Calculated properties

At the r2SCAN+rVV10//rev-vdW-DF2 level, MoCp(CO)(NO) adsorbed on Mo(110) precovered with 11.4 O per nm² (1.75 nm² cell) (remark: the same calculation in rev-vdW-DF2 missed its lab check on clean surfaces; the layer rearranges into a higher form than its reference, and a lower one may exist; the layer has a lower arrangement that the search missed) shows a ΔE$_{f}$ (vs. Mo(s), CH$_{4}$(g), H$_{2}$O(g), NH$_{3}$(g), H$_{2}$(g)) of 7.37 eV and a change in adsorption energy relative to the clean surface (positive = weaker binding) of 1.74 eV.
According to GGA-PBEsol, the CsCl-type NiAl Σ3 (112)[1$\bar{1}$0] symmetric tilt boundary with Ni replacing Al (1.24 solute atoms per nm²) (remark: not checked against measurements) has an E$_{seg}$ at the most stable site vs. the same site type in bulk NiAl (negative if bound) of -0.43 eV.
At the ωB97M-V/SMD//B3LYP-D4 level, the second intermediate in the aqueous cleavage of the Si-O bond of Si(OH)2-O in the ring Si(OH)2O(SiH2O) (a cluster model of strained SiO2) by water (3 further explicit waters, in pure water, associative path; at this point: adduct) shows a Wiberg index of the scissile Si–O bond to the leaving group of 0.48, an IAO charge on the central Si atom of 1.86 e and a partial charge on the leaving oxygen from intrinsic atomic orbital analysis of -1.08 e.
At the r2SCAN + T-matrix and Boltzmann transport level, H$_{As}$ in zinc-blende gallium monoarsenide (neutral, H relaxed off the site, like an interstitial beside a vacancy, 1e20 defects/cm³, 300 K, relaxation-time approximation) (remark: this method missed its lab check; rough, as an atom is too loosely held to be harmonic) shows an upper cutoff frequency for 50% of the cumulative phonon thermal conductivity of 1.9 THz and a cutoff phonon mean free path for 50% accumulation of κ$_{lat}$ of 29 nm.
According to r²SCAN, the (Al$_{Si}$–O$_{i}$) defect complex in 4H-carborundum (space group P6$_{3}$mc) (4H polytype, charge -1, on the Si site with 4 C at 1.88 to 1.89 Å) (remark: such values missed their lab check; the frozen core may make Si's shifts 10 to 20% too large) has a Si 2p initial-state CLS (binding-energy scale, perfect-crystal reference) of one atom at a distance of 2.2 Å from the defect centre of -0.51 eV, an average change in silicon 2p binding energy from its perfect-crystal value for 2 atoms 2.5 Å from the defect center (initial-state approximation) of -0.68 eV, an average change in silicon 2p binding energy from its perfect-crystal value for 2 atoms 3.1 Å from the defect center (initial-state approximation) of -0.69 eV, an average change in silicon 2p binding energy from its perfect-crystal value for 2 atoms 3.3 Å from the defect center (initial-state approximation) of -0.47 eV and a Si 2p initial-state CLS (binding-energy scale, perfect-crystal reference) of one atom at a distance of 3.9 Å from the defect centre of -0.40 eV.
At the LAK on r2SCAN geometries level, an O atom (neighbours Ga at 1.86 Å (which has 4 O), In at 2.15 Å (5 O), In at 2.18 Å (4 O); 3.04 Å from the defect) at an O vacancy (charge +1; the missing O was bonded to 2 In and 1 Ga; nearest metals Ga at 1.7 Å, In at 1.9 Å, In at 2.7 Å, Ga at 3.1 Å and Ga at 3.2 Å) in amorphous In-Ga oxide (In:Ga = 1:1) (remark: not checked against measurements; a learned potential made the glass; this form is never the stable one in HSE06) shows a ¹⁷O isotropic hyperfine coupling constant of -70.0 MHz, a smallest-magnitude ¹⁷O A-tensor principal component of -54.0 MHz, an intermediate-magnitude principal value of the ¹⁷O hyperfine tensor of -54.0 MHz and a ¹⁷O hyperfine coupling A$_{zz}$ (largest-magnitude principal value) of -101 MHz.
According to optB88-vdW//rev-vdW-DF2, CH$_{3}$N(CH)CH$_{3}$* dissociation to CH$_{3}$N(C)CH$_{3}$* + H* on the CoAl(110) surface exposing both Al and Co (remark: the same calculation in rev-vdW-DF2 missed its lab check; the saddle is mainly another motion than the bond's breaking) has an activation barrier relative to the adsorbed reactant of 0.20 eV.
At the rev-vdW-DF2 level, CH$_{3}$C* → CH$_{2}$C* + H* on Ir(111) shows a transition-state C–H bond length for the bond being broken of 1.57 Å, a rigid-slab imaginary frequency at the first-order saddle point, given as a positive number of 736 1/cm, a q$_{ads}$(TS), net Bader charge of -0.22 e and a ZPE correction to E$_{a}$,fwd of -0.13 eV.